DFT results

- scandium(III) selenide, 2D slab: HSE06+D3 lattice constant a 3.860 Å, mean distance to the nearest neighbour 2.648 Å, height between the outermost atoms 6.228 Å
- orthorhombic TiVB2 (space group Pmc2_1, No. 26), 1 + 1 superlattice: MACE-MPA-0 (machine-learned potential) elastic Debye temperature 906.5 K
- monoclinic Ca2ZnCdP2 (space group P2/m, No. 10), 2 + 2 superlattice: HSE06 formation energy -0.77 eV per atom
- orthorhombic BST50 (space group Pmm2, No. 25), 2 + 2 superlattice: B3LYP computed band gap 3.75 eV [experiment: Ba0.5Sr0.5TiO3 (alloy, Pm-3m): optical gap = 3.96 eV (film)]
- tetragonal BaGa3Ge (space group I4mm, No. 107): r2SCAN density 6.146 g/cm³, mean distance to the nearest neighbour 2.790 Å, lattice constant a 4.697 Å, lattice constant c 10.27 Å, mean distance from Ge to its 5 nearest neighbours 2.672 Å
- hexagonal Hf2Ru2SiGe (space group P-6m2, No. 187), 2 + 2 superlattice: PBEsol formation energy -0.65 eV per atom
- Ir2Ni4Al2C (space group P4/mmm): HSE06 density of states within about 0.4 eV of the Fermi level 0.172 states/eV per atom
- orthorhombic InGaP2 (space group Cmmm, No. 65), 1 + 1 superlattice: SCAN0 computed band gap 2.61 eV [experiment: Ga0.5In0.5P (alloy, F-43m): band gap = 1.9 eV (298 K, direct, random alloy (disordered Ga/In))]
- orthorhombic ZrTiNi4 (space group Cmmm, No. 65): r2SCAN computed band gap 0.00 eV
- Nb3Rh (space group Pm-3n): PBEsol density of states within about 0.4 eV of the Fermi level 0.912 states/eV per atom
- orthorhombic Ta5VPdAu (space group Pmm2, No. 25), 1 + 1 superlattice: r2SCAN formation energy -0.11 eV per atom
- Ti2Cu3Ag3 (space group Pmm2), 1 + 1 superlattice: LDA density of states within about 0.4 eV of the Fermi level 0.669 states/eV per atom